With HSE06, we obtain for Zr2NbCo2 (space group Immm) a formation energy of 0.02 eV atom⁻¹.
Calculations on FrK3Br4 (space group Cmmm) (in the unit cell of FrK3Cl4) with PBEsol yield a softest optical mode frequency at q = 0 (negative if unstable) of 21.54 1/cm.
With r²SCAN, we obtain for Ba2Sr2Cd4Si3Ge (space group I4mm) a density of states N(E) averaged over approximately EF ± 0.4 eV of 0.169 states/eV per atom.
Calculations on Cu2ZnGeS2Se2 (space group Fmm2) with OFR2 (remark: doubtful: it includes the strain energy of another functional's geometry) yield a formation energy of -0.44 eV atom⁻¹.